Computed values

compound; case; method; remark; result
near-interface V_O–F complex for SiO2 on polar-face 4H-SiC; 2.6 Å into the amorphous SiO2 from interface 1, the Si face, (0001), of 4H-SiC against SiO2; r²SCAN; "one site in one model; the passivant doesn't stay bonded at the defect; a nearby site is lower; a lower state of another sort isn't counted; not checked against measurements"; "fluorine binding energy (positive when bound, relative to the free atom) for a charge-conserving reaction at q = 0 5.18 eV; binding energy relative to an isolated F atom with the Fermi level at midgap of 4H-SiC (positive = bound) 5.18 eV"
O vacancy with added F near the interface of SiO2 on the polar faces of Al0.25Ga0.75N; 1.0 Å into the amorphous SiO2 from interface 1, the metal face, (0001), of Al0.25Ga0.75N against SiO2; HSE; "one site in one model; not checked against measurements"; "fluorine binding energy (positive when bound, relative to the free atom) for a charge-conserving reaction at q = +1 7.19 eV; fluorine binding energy (positive when bound, relative to the free atom) for a charge-conserving reaction at q = 0 5.32 eV; F binding energy Eb (free-atom reference, positive if bound, EF at the Al0.25Ga0.75N CBM) 5.73 eV"
an N dangling bond (backed by three Ga) with added F near the interface of SiO2 on the polar faces of GaN; 1.1 Å into the GaN from interface 2, the N face, (000-1), of GaN against SiO2; r²SCAN; "one site in one model; the site was built around H, so may be tight; a lower structure may be missing; the passivant doesn't stay bonded at the defect; the defect moves or rebonds away from this site; not checked against measurements"; "fluorine binding energy (positive when bound, relative to the free atom) for a charge-conserving reaction at q = -1 2.12 eV; F binding energy Eb (free-atom reference, positive if bound, EF at the GaN CBM) 2.76 eV"
an O vacancy with added F near the interface of amorphous HfO2 on monolayer WS2; 1.1 Å into the amorphous HfO2 from interface 1; HISS; "one site in one model; not checked against measurements"; fluorine binding energy (positive when bound, relative to the free atom) for a charge-conserving reaction at q = +1 7.18 eV
carbon substituting for oxygen together with added fluorine near the amorphous HfO2/amorphous InGaZnO4 interface; 0.9 Å into the amorphous InGaZnO4 from interface 1; HSE; "one site in one model; includes a wider rearrangement of the stack; its depth differs with its charge; an unsure charge correction; not checked against measurements"; "binding energy with respect to atomic F (positive = exothermic binding) at EF = EV of amorphous InGaZnO4 3.34 eV; detachment energy of fluorine as a free atom when the Fermi level lies at midgap of amorphous InGaZnO4 4.66 eV"
nitrogen substituting for oxygen together with added fluorine near the amorphous HfO2/amorphous In2O3 interface; 5.5 Å into the amorphous In2O3 from interface 1; HISS; "one site in one model; includes a wider rearrangement of the stack; an unsure charge correction; not checked against measurements"; fluorine binding energy (positive when bound, relative to the free atom) for a charge-conserving reaction at q = +4 3.96 eV
P vacancy decorated with F near the Al2O3 on In-terminated InP(001) interface; 2.0 Å into the InP from interface 1, the upper cation-terminated (001) face of InP against Al2O3; HSE; "one site in one model; not checked against measurements"; fluorine binding energy (positive when bound, relative to the free atom) for a charge-conserving reaction at q = +2 5.52 eV
O vacancy with added F near the interface of Al2O3 on GaAs(001) terminated by Ga; 0.1 Å into the amorphous Al2O3 from interface 1, the upper cation-terminated (001) face of GaAs against Al2O3; r²SCAN; "one site in one model; includes a wider rearrangement of the stack; not checked against measurements"; "fluorine binding energy (positive when bound, relative to the free atom) for a charge-conserving reaction at q = +1 5.58 eV; fluorine binding energy (positive when bound, relative to the free atom) for a charge-conserving reaction at q = 0 4.88 eV"